First-principles data

| Formula | System | Method | Remark | Result |
|---|---|---|---|---|
| H/Si(100)-(2×1) at 1 ML coverage (one H on each dimerized Si) | gain peak (mostly the Si-H stretch of SiH bonded to three Si) in the infrared difference spectrum (after less before, reacting groups only, field normal to the surface, 20 cm-1 line width) of the step Si-H* + Si(nPr)Cl3 → Si-Si(nPr)Cl2* + HCl, 1.2 nm² per periodic cell | r2SCAN+rVV10 | the product may have lower forms | harmonic frequency 2180 1/cm |
| α-cristobalite SiO2(101) with 4.9 single silanols per nm² | band of the C-C stretch of CH bonded to two C and Hf (mixed with the bend of CH bonded to two C and Hf; the 2nd highest in wavenumber of 3 such; 6 modes per cell) at the reacting site after the step O-H* + Hf(MeCp)2Me(OMe) → O-Hf(MeCp)2(OMe)* + CH4, 1.6 nm² cell | rev-vdW-DF2 | such values missed their lab check in r2SCAN+rVV10; the product may have lower forms | intensity-weighted average harmonic wavenumber 1380 1/cm |